Computed values

When tetragonal Th35N36 [P4/mmm] is calculated with DFT (r2SCAN), the bulk modulus is 179 GPa. We ran DFT (r2SCAN) on the cubic RuTh (1 1 0) surface [Pm-3m] and found that its vacuum work function is 3.2 eV. When trigonal aluminum sulfide [P321] is calculated with vdW-DF3-opt2, the mass density is 2.45 g/cm³ and the formation energy with respect to competing phases is 53 meV/atom. As measured, Al2S3 (wurtzite) has a density of 2550 kg/m³. We ran DFT (r2SCAN) on monoclinic Ni2CsB2 [C2/m] and found that its net magnetic moment μ is 0.0 μ_B/atom. When tetragonal UThO4 [P4/mmm] is calculated with DFT (r2SCAN), the site magnetic moment (max.) is 1.71 μ_B, the spontaneous magnetization is 0.00 T and the energy gain of the FM state over the most stable alternative spin configuration is -10 meV per magnetic atom. We ran hybrid DFT (HSE06) on double perovskite TaCoCa2O6 and found that its calculated smallest direct band-gap energy Eg,dir is 3.83 eV. We ran HSE06+D3 on triclinic As15Te2S16Br15 [P1] and found that its calculated Eg (with SOC) is 1.10 eV, its mass density is 4.38 g/cm³ and its formation energy with respect to competing phases is 29 meV/atom. We ran r2SCAN+rVV10 on monoclinic In6Pd7IrMgLi9 [P2] and found that its mass density is 7.54 g/cm³, its formation energy with respect to competing phases is 17 meV/atom, its E_coh is 3.47 eV/atom and its DOS at the Fermi level is 0.36 per eV per atom.